Calculated properties

[PBE] Ta3Ge2Si4, (001)-cut slab, ~13 Å thick ({0001} of the parent hexagonal lattice): work function = 4.2 eV
[MS2] HfN [P63/mmc], (10-10) surface, 5.5 Å film: work function = 3.9 eV; vs measured: HfN (Fm-3m): work function 3.7 eV
[LDA] AlCu (11-20) surface [P-6m2, no. 187], film thickness 13.8 Å: work function = 4.3 eV
[PBEsol] AuCuBi (100) surface [P4/nmm, no. 129], film thickness 4.2 Å: work function = 4.4 eV